First-principles data

FeClF2 [P42/mnm] by r²SCAN+U -> average volume per atom 15.2 Å3/atom